First-principles data

When Tb2PdO4 (Cmce, no. 64) is calculated with r²SCAN, the crystal density is 8.71 g/cc and the ΔE vs. competing phases is 11 meV/atom. We ran r²SCAN on FeAlGe (I4mm) and found that its highest magnetic moment on any atom is 1.56 Bohr magnetons, its saturation magnetic polarisation Js is 0.00 T, its Fermi-level spin polarization magnitude is 0.00 % and its energy change from FM to the most stable non-FM ordering is -16 meV per magnetic atom. When a (11-20) slab of hexagonal diamond Si (P6_3/mmc, no. 194) is calculated with r²SCAN, the surface energy per unit area is 1.45 J/m2. In experiments on Si (Fd-3m), the surface energy is 1.24 J/m². We ran r²SCAN on Y2ZnSe (Cmcm, no. 63) and found that its shear elastic modulus is 43 GPa and its modulus of elasticity is 108 GPa. When K2BeO2 (P2_1/c, no. 14) is calculated with an optimally tuned hybrid (PBE-based), the calculated Eg^dir − Eg (optimally tuned hybrid) is 0.16 eV, the tuned short-range exact-exchange mixing parameter is 31.6 % and the quadratic spread of the Wannier function used to tune the functional is 1.72 Å². We ran r²SCAN on Ni2Ge (P6_3/mmc, no. 194) and found that its E_f is -0.23 eV/atom. When Ni2Ge (Pnma) is measured, the formation enthalpy is -26.3 kcal/mol (298 K). When MgCd2Se2S (Cmc21) is calculated with HSEsol, the average volume per atom is 26.0 Å^3/atom. When Se in an interstitial position in IrO3 (R-3c, no. 167) is calculated with r²SCAN, the Se–host binding energy for a single guest atom is 0.80 eV, the change in cell volume induced by one extra selenium atom is 22.1 Å3 and the change in the cell's net magnetic moment due to a single selenium interstitial is 2.57 Bohr magnetons. When the (001) surface of NdCo2B2 (I4/mmm) is calculated with learned potential, on a structure that it relaxed and DFT didn't, the E_ads of CO (MLIP energy and geometry, no DFT relaxation) is -1.51 eV. We ran r2SCAN+rVV10 on Na3GdI3Br3 (R3) and found that its calculated VBM–CBM gap is 2.56 eV. When CaNd63 (Fm-3m, no. 225) is calculated with r²SCAN, the E_f is 0.02 eV/atom. We ran optB86b-vdW on SbS2 (C2/m, no. 12) and found that its interlayer sliding barrier is 3.19 meV/Å² and its energy barrier for interlayer sliding at the more resistant gap if two exist is 3.19 meV/Å².